crystal & symmetry & case & theory & remark & quadrupole coupling eQVzz/h of ²⁵Mg [MHz] & field-gradient asymmetry η & net spin on the atom (in its Voronoi cell) [electrons] & net s spin on the atom (in its PAW sphere) [electrons] & net p spin on the atom (in its PAW sphere) [electrons] & net d spin on the atom (in its PAW sphere) [electrons] \\
\hline
MgO & Fm-3m & F on O's site next to Sc on Mg's site, charge 0, spin 1, about Cs symmetry, nucleus: Mg with 5 O at 2.03 to 2.14 Å, 2.93 Å from the atom with the most spin, mean of 2 alike & HSE & the ground state is unsure & -3.18 & 0.46 & 0.182 & 0.028 & 0.018 & 0.006 \\